First-principles data

| Compound | Symmetry | Case | Theory | Remark | Result |
|---|---|---|---|---|---|
| VBaAsO₆ | P312, #149 | - | PET-OMAD-S (machine-learned potential) | - | G_VRH 39.05 GPa; VRH-averaged elastic modulus E 103.7 GPa; C11 212.9 GPa; C12 106.5 GPa; C13 53.48 GPa; C33 115.0 GPa |
| Zn₆CdPd₂ | P6̄2m, #189 | - | MACE-MPA-0 (machine-learned potential) | - | formation enthalpy -0.20 eV per atom |
| SnPb₅S₅Se | P3m1, #156 | (0001) plane strained biaxially by +2.4% | GGA-PBEsol | - | E_strain 7.150 meV atom⁻¹; mean in-plane stress σ∥ (positive = tensile) 1.822 GPa |
| AlCo₂Si₂ | P3̄m1, #164 | (101̄0) in-plane biaxial strain of +1.5%, no out-of-plane cell relaxation | r2SCAN+rVV10 | - | electronic DOS in a window of about ±0.2 eV centered on the Fermi energy 0.292 states/eV per atom |
| Pt₂HfSe₄Te₂ | P3̄m1, #164 | same cell size and shape as TiPt₂Se₄Te₂ | HSE06 | doubtful | electronic DOS in a window of about ±0.2 eV centered on the Fermi energy 0.157 states/eV per atom |
| MoNbTiSi | P4mm, #99 | - | r²SCAN | - | electronic DOS in a window of about ±0.2 eV centered on the Fermi energy 0.748 states/eV per atom; mean magnitude of the group velocity on the Fermi surface 3.335 10⁵ m/s; ħω_p (directional average) 4.295 eV; intraband plasma energy for polarisation parallel to the basal plane 4.497 eV; unscreened plasma frequency along c 3.859 eV; orientation-averaged ρλ product 10.70 10⁻¹⁶ Ω m² |
| pyrochlore Ti₂Lu₂O₇ | - | at 6 gigapascals | HSEsol | - | calculated band-gap energy 4.28 eV |
| AgAu₂Y₃ | P4/mmm, #123 | - | GGA-PBEsol | - | room-temperature resistivity 26.3 μΩ-cm |
| AlBP₂ | P4̄m2, #115 | (001) plane strained biaxially by +1% | B3LYP | - | calculated band-gap energy 2.23 eV |
| BiAg₂In | Pm, #6 | at 8 gigapascals | r²SCAN | - | lowest zone-center optical phonon frequency (negative if imaginary) 53.89 cm^-1 |
| Sc₃SbBi₂ | P3̄m1, #164 | - | HSE06 | - | lowest zone-center optical phonon frequency (negative if imaginary) 73.95 cm^-1 |
| ordered Cd₀.₂₅Hg₀.₇₅Te | Pmm2, #25 | - | r²SCAN | without LO-TO splitting | highest Γ-point phonon frequency 146 cm^-1 |
| CsKH2S2 | Pm | - | RPA@r2SCAN | - | energy of mixing ΔE_mix (reference states: KHS and CsHS, both in space group R3m) 26.14 meV atom⁻¹ |
| Mg₂BN₂Br | C2/c, #15 | at 2 gigapascals | r²SCAN | - | atomic volume 15.0 Å3/atom |
| Sn₃SeTeS | C2, #5 | - | LDA | doubtful: it includes the strain energy of another functional's geometry | energy of mixing ΔE_mix (reference states: Sn₃SeTe₂ and Sn₃SeS₂, both in space group Immm) 32.78 meV atom⁻¹ |
| InAgCsFrCl₆ | F4̄3m, #216 | - | r²SCAN | - | calculated density 4.476 g/cm3; average nearest-neighbour interatomic distance 2.799 Å; cell parameter a 10.55 Å; average distance between Fr and its 12 nearest neighbours 3.731 Å; average distance between Cs and its 12 nearest neighbours 3.731 Å |